DFT results

Formula & Space group & Functional & Energy of formation [eV/atom] \\
\hline
monoclinic Ag3CuF6 & No. 14 & r2SCAN+rVV10 & -1.46 \\
LiBi3O4I2 & Amm2 & r2SCAN+D4 & -1.35 \\
tetragonal Mg2Pt & No. 140 & PBE & -0.66 \\
orthorhombic YbOsB4 & No. 65 & r2SCAN & -0.57 \\